1. TiNiPt<sub>2</sub>AlGa (No. 25), Pmm2 configuration, 50% heteroatomic pairs: MACE-MPA-0 (machine-learned potential) configurational energy relative to the ordered Pmm2 structure containing 0% unlike pairs -1.526 meV/atom